DFT results

DFT-PBEsol gives cadmium zirconate [R3c] a volume per atom of 12.9 A^3/atom.

vdW-DF-cx predicts that TaNbS8 [P422] (+2.4% shear strain between [100] and [001]) has a calculated bandgap energy of 0.00 eV.

SevenNet-l3i5 (machine-learned potential) gives AlSi2TaO8 [I-4m2] (remark: without LO-TO splitting) a highest optical phonon frequency at Γ of 1030 cm⁻¹.

DFT-PBEsol predicts that ordered In0.5Al0.25Ga0.25P0.75As0.25 [Cm] has a lowest optical phonon frequency at Γ (imaginary shown as negative) of 48.30 cm⁻¹.